Simulation summary

Compound	System	Theory	Remark	Result
Zn at the Rh Σ11 (113) symmetric tilt GB with [1-10] tilt axis (fcc)	solute at the Rh site with the most free volume, 1 atom per 0.84 nm²	r2SCAN	this method missed its lab check	dopant or impurity segregation energy, bulk Rh substitutional site as zero (negative if trapped) -0.10 eV
Mo at the Rh/SiO2 coincidence phase boundary, (111) plane of Rh against the O-terminated (0001) plane of α-quartz SiO2	1 solute per 0.81 nm², 13:4 surface unit cell match, twist angle 13.9°, SiO2 strain -1.5% and -1.5%	PBEsol	not checked against measurements; an idealized interface, with no sites tried inside the SiO2	lowest segregation energy, referenced to a substitutional site in bulk Rh (negative values favour segregation) -1.06 eV